Simulation summary

quartz (SiO2) in P3_221, (F_O–Sn_Si) defect complex, charge 0, spin 1/2, about C1 symmetry, nucleus: O with 2 Si at 1.62 to 1.63 Å, 2.75 Å from the atom with the most spin by PBEsol on HSE06 geometries → a_iso(¹⁷O) -68.2 MHz, uniaxial hyperfine constant b of the oxygen-17 nucleus (A∥ = a + 2b) -9.50 MHz, ¹⁷O quadrupole coupling constant -4.99 MHz, Voronoi atomic spin population ρ 0.087 electrons